First-principles data

compound  symmetry  case  method  a-axis lattice constant [angstrom]  unit cell dimension c [angstrom]  ρ_calc [g cm⁻³]  avg. NN distance rNN [angstrom]  shortest Se nearest-neighbour distance [angstrom]  maximum first-shell bond length around selenium [angstrom]
Cd6S3SeTe2  P3m1  +2% biaxial strain in the (11-20) plane  LDA  4.299  21.36  5.484  2.578  2.611  2.627